Calculated properties

| compound | symmetry | functional | result |
|---|---|---|---|
| MgAg6Sn | P4/mmm | DFT-r2SCAN | states at Fermi level with spin-orbit coupling 0.30 per eV per atom |
| Pd₄Ti₃Sb₄ | Pm | DFT-r2SCAN | states at Fermi level with spin-orbit coupling 0.27 per eV per atom |
| ZnPdIrLa₂ | P4/nmm | DFT-r2SCAN | states at Fermi level with spin-orbit coupling 0.48 per eV per atom |
| HfScSr₂O₆ | C2/m | DFT-r2SCAN | states at Fermi level with spin-orbit coupling 0.65 per eV per atom |
| Pt₆Co₇ | R3̄m | DFT-r2SCAN | states at Fermi level with spin-orbit coupling 0.75 per eV per atom; cohesive energy with spin-orbit coupling 4.95 eV/atom |
| Mo₄W₃V₄ | I4/mmm | DFT-r2SCAN | states at Fermi level with spin-orbit coupling 0.56 per eV per atom |
| SnNi₂Nb₂ | P4₂/mnm | DFT-r2SCAN | states at Fermi level with spin-orbit coupling 0.77 per eV per atom |
| MnAu3Zn | P21/m | DFT-r2SCAN | states at Fermi level with spin-orbit coupling 0.27 per eV per atom |
| Au₃Ag₂Cu₃ | Immm | DFT-r2SCAN | states at Fermi level with spin-orbit coupling 0.28 per eV per atom |
| RuHfSr₃O₇ | I4mm | DFT-r2SCAN | states at Fermi level with spin-orbit coupling 0.20 per eV per atom |
| Ti3IrS6 | R-3 | DFT-r2SCAN | states at Fermi level with spin-orbit coupling 0.47 per eV per atom; cohesive energy with spin-orbit coupling 5.13 eV/atom |
| Ag₂Te | P42₁2 | r2SCAN+rVV10 | states at Fermi level with spin-orbit coupling 0.017 per eV per atom |